1. F$_{6}$SnSr in R$\bar{3}$: SOGGA11 (remark: doubtful) directional harmonic mean hole mass ⟨1/m$_{h}$*⟩⁻¹ 4.628 m₀, elastic stiffness c11 22.70 GPa, elastic stiffness c12 42.35 GPa, elastic stiffness c13 29.74 GPa, elastic stiffness c33 66.56 GPa
2. cubic indium(III) nitride, +1% uniaxial strain along [110]: PET-MAD-S 1.6 (machine-learned potential) strain energy 0.604 meV/atom, uniaxial stress σ (positive in tension) 1.327 GPa
3. Ag$_{2}$In$_{4}$Zr in P4/mmm: DFT (r2SCAN) formation energy -0.19 eV/atom
4. Co$_{2}$Ge$_{2}$ScZn in P$\bar{3}$m1: vdW-DF2 formation energy -0.24 eV/atom